| Formula | Space group | Functional | Calculated band gap [eV] |
|---|---|---|---|
| ordered KCl₀.₅Br₀.₅ | R3̄m | HSE06@PBE | 5.71 |
| InAlPAs | Pm | HSE06@PBE | 1.79 |